Simulation summary

crystal & symmetry & system & method & remark & result \\
\hline
Al$_{3}$PAs$_{2}$ & Imm2 & - & DFT (LDA) & - & orientationally averaged effective hole mass (harmonic average) 0.274 m_e; shear modulus (VRH average) 44.95 GPa; Young's modulus (Voigt–Reuss–Hill average) 113.3 GPa; Poisson's ratio from the Hill-averaged bulk and shear moduli 0.261; Vickers hardness predicted by an empirical model 6.787 GPa \\
GaAl2BN4 & P3m1 & - & revTPSS & - & orientationally averaged effective hole mass (harmonic average) 0.706 m_e \\
GeSc$_{2}$Te$_{4}$ & - & two-dimensional crystal & DFT-PBEsol & - & orientationally averaged effective hole mass (harmonic average) 0.257 m_e \\
La$_{2}$YLuO$_{6}$ (lanthanum yttrium lutetium oxide) & P3m1 & under biaxial strain of -2.25% in the (0001) plane, other dimensions fixed & DFT-PBE & doubtful & orientationally averaged effective hole mass (harmonic average) 1.280 m_e \\
SnO (tin oxide) & - & two-dimensional crystal, uniaxial strain of +4.8% parallel to the shortest primitive vector & DFT (LDA) & - & orientationally averaged effective hole mass (harmonic average) 2.141 m_e; elastic strain energy -0.889 meV/atom \\
PbSnO$_{3}$ (lead tin oxide) & Amm2 & - & DFT-PBE & doubtful & orientationally averaged effective hole mass (harmonic average) 1.690 m_e \\
Zn$_{2}$Mg$_{2}$S$_{3}$Se & P3m1 & under biaxial strain of +0.8% in the (10$\bar{1}$0) plane & DFT-PBEsol & - & orientationally averaged effective hole mass (harmonic average) 0.568 m_e; elastic strain energy 0.691 meV/atom \\
WMo3Te8 & Imm2 & at 6 GPa & DFT-r2SCAN & - & orientationally averaged effective hole mass (harmonic average) 1.235 m_e \\
Ga$_{2}$InSc$_{2}$Lu$_{2}$N$_{7}$ & Imm2 & - & DFT-PBEsol & - & orientationally averaged effective hole mass (harmonic average) 0.427 m_e \\
Al$_{2}$InSb$_{2}$As & P3m1 & at a pressure of 6 GPa & r2SCAN+D3(BJ) & - & orientationally averaged effective hole mass (harmonic average) 0.192 m_e \\
GaBiO$_{4}$ (gallium bismuth oxide) & P3$_{1}$21 & under biaxial strain of -1.5% in the (0001) plane & DFT-r2SCAN & doubtful & orientationally averaged effective hole mass (harmonic average) 2.477 m_e \\
Na2CO3 & C2/m & +3% biaxial strain in the (001) plane & DFT (LDA) & doubtful & orientationally averaged effective hole mass (harmonic average) 3.468 m_e \\
Al$_{4}$TeSe$_{2}$S & P3m1 & - & PBE+D3 & - & orientationally averaged effective hole mass (harmonic average) 0.314 m_e \\
YSc$_{2}$InN$_{4}$ (yttrium scandium indium nitride) & I4/mmm & - & mBJ & - & orientationally averaged effective hole mass (harmonic average) 0.612 m_e \\
In2AlGaO6 & R3 & - & mBJ & - & orientationally averaged effective hole mass (harmonic average) 2.173 m_e \\
Ta$_{3}$SbO$_{10}$ & Pmm2 & - & DFT-PBE & - & orientationally averaged effective hole mass (harmonic average) 2.111 m_e \\
ordered Hf$_{0.5}$Zr$_{0.5}$O$_{2}$ & Pmmn & under biaxial strain of -1% in the (001) plane & GLLB-SC & doubtful & orientationally averaged effective hole mass (harmonic average) 1.313 m_e \\
ordered Sc$_{0.8}$In$_{0.2}$N & C2/m & -0.5% uniaxial deformation along [010] & DFT-PBEsol & - & orientationally averaged effective hole mass (harmonic average) 0.522 m_e; elastic strain energy 0.333 meV/atom; σ (uniaxial, tension positive) -1.885 GPa \\
ordered InSe$_{0.5}$S$_{0.5}$ & - & two-dimensional crystal & PBE+D3 & - & orientationally averaged effective hole mass (harmonic average) 3.942 m_e \\
GaAlO$_{3}$ (gallium aluminum oxide) & Cm & under biaxial strain of -3% in the (010) plane, other dimensions fixed & DFT-PBE & doubtful & orientationally averaged effective hole mass (harmonic average) 3.528 m_e \\
WSSe & P$\bar{6}$m2 & under biaxial strain of +2% in the (0001) plane, other dimensions fixed & GFN1-xTB (tight binding) & - & orientationally averaged effective hole mass (harmonic average) 0.691 m_e; elastic strain energy 9.974 meV/atom; avg. in-plane stress (+ = tension) 4.222 GPa \\
GeSSe & - & sheet, on the lattice of SnSSe & DFT (LDA) & doubtful & orientationally averaged effective hole mass (harmonic average) 0.436 m_e \\
AlBN2 & Amm2 & - & GLLB-SC & doubtful & orientationally averaged effective hole mass (harmonic average) 1.267 m_e \\
CaK$_{2}$C$_{2}$O$_{6}$ & R$\bar{3}$m & - & GLLB-SC & doubtful & orientationally averaged effective hole mass (harmonic average) 2.968 m_e \\